DFT results

According to r²SCAN molecular dynamics, the recoil ejection of Cl from the surface of Si0.5Ge0.5(100)-(2×1), with one H on each dimer atom, then modified (H replaced by Cl: 1.6 per nm²) (kick along the outward normal to the Cl atom, which has 1 Cl-Si bond to the surface and is outermost, 1.22 nm² cell at 0 K, one trajectory after a recoil of 4.993 eV) has a maximum restoring force on the Cl atom of 2.52 eV/Å, a height of the Cl atom above its initial position when the force peaks of 0.60 Å, a zenith angle of the direction of travel as the ejected Cl clears the surface of 18 deg, an E_kin,∥(Cl) on clearing the surface of 0.07 eV, a lattice kinetic energy as the departing Cl atom clears the slab of 0.35 eV and a maximum substrate atom displacement at the moment of Cl escape of 0.24 Å.
At the r²SCAN molecular dynamics level, the recoil ejection of Cl from the surface of initially clean Al(111) with 10.9 Cl atoms added per nm² (kick along the outward normal to the Cl atom, which has 1 Cl-Al bond to the surface and is outermost, 0.83 nm² cell at 0 K, one trajectory after a recoil of 6.867 eV) shows a maximum restoring force on the Cl atom of 3.06 eV/Å, a height of the Cl atom above its initial position when the force peaks of 0.61 Å, a zenith angle of the direction of travel as the ejected Cl clears the surface of 13 deg, an E_kin,∥(Cl) on clearing the surface of 0.06 eV, a lattice kinetic energy as the departing Cl atom clears the slab of 0.79 eV and a maximum substrate atom displacement at the moment of Cl escape of 0.63 Å.